Calculations on Si2H6* → SiH3SiH2* + H* on Mo(110) already carrying 8.9 × 10¹⁴ Cl adatoms/cm² (slab cell with a surface area of 1.12 nm²) with optB88-vdW//rev-vdW-DF2 (remark: the same calculation in rev-vdW-DF2 missed its lab check on clean surfaces' barriers; the layer rearranges into a higher form than its reference, and a lower one may exist; an adsorbed state may be short-lived; the barrier may be far too high, as the top wasn't joined to the reactant; getting through the layer probably has a higher barrier; no saddle, as the path falls straight to the products) yield an E_max(proposed path) − E(separately adsorbed products) of 0.64 eV.
With r2SCAN+rVV10, we obtain for WCl5 adsorbed on a bare amorphous InGaZnO4 slab (adsorbed without dissociation, 0.86/nm²) (remark: not checked against measurements; partly dissociated, with a bond stretched by over 18%; one small patch, and a learned potential made the glass; a bond of the surface opens) an E_slab+ads − E_slab − E_ads,free of -3.96 eV.
With HSE06, we obtain for Al on Hf's site in a stack of amorphous HfO2 between Ru(0001) electrodes (interface #1, 2.6 Å from the electrode's outermost atomic layer, first shell of 5 O and 3 Ru, 10.5×10¹³/cm²) (remark: one site in one model; includes another atom's leaving its site; includes a wider rearrangement of the stack; run without spin; a hybrid's energy for a metal is a doubtful reference; not checked against measurements) an E_f at the electrode Fermi level, relative to fcc Al and hcp Hf of 1.33 eV.
With harmonic transition-state theory on RPBE//rev-vdW-DF2, we obtain for the reaction Ru(PhEt)(chd)* → Ru(chd)* + PhEt* on Ru(0001) precovered with 5.0 O per nm² (1.59 nm² cell, PhEt: ethylbenzene, chd: 1,3-cyclohexadiene) (remark: any barrier to entering the layer is left out; DFT didn't follow the whole path; the saddle is mainly another motion than the bond's breaking; may be too fast, as any rise to the separated fragments isn't counted) a log10 of the unblocked reaction probability per gas-surface encounter at 300 °C (no blocking by the layer) of -22.6.
With PBE0-D3(BJ)//ωB97X-D3(BJ), we obtain for dissociative attachment (e + BeF → Be + F⁻, gas phase) (remark: not checked against measurements) a thermochemical threshold at 0 K of 2.65 eV.
Calculations on the ligand transfer F* + BCl3 → Cl* + BFCl2, which hands Cl to a top Al atom (originally bonded to 6 F) on α-AlF3(01-12) at its sixfold site (1.92 nm² cell) with transition-state theory on r2SCAN+rVV10 (remark: this method missed its lab check on barriers; a lower path may exist; a more strongly bound state lies off this path) yield a log10 of the first-order rate constant in s⁻¹ for reaction of the adsorbed reactant at 150 °C of 2.7, a log10 of the first-order rate constant in s⁻¹ for reaction of the adsorbed reactant at 250 °C of 4.6 and a log10 of the first-order rate constant in s⁻¹ for reaction of the adsorbed reactant at 350 °C of 5.9.
With CCSD(T)//ωB97X-D3(BJ), we obtain for the gas-phase dissociative ionization e⁻ + AlH2(nPr) → AlH2 + nPr⁺ (rearranged) + 2 e⁻ (remark: not checked against measurements) a thermochemical threshold at 0 K of 10.57 eV.
Calculations on Ga on Al's site in wurtzite AlN (P63mc) (charge 0, atom: N with 3 Al at 1.88 to 1.89 Å and 1 Ga at 1.94 Å, 1.9 Å from the defect) with r2SCAN yield a N Bader charge q (ground state) of -2.21 e and a Bader charge difference Δq of N (defective minus pristine crystal) of 0.20 e.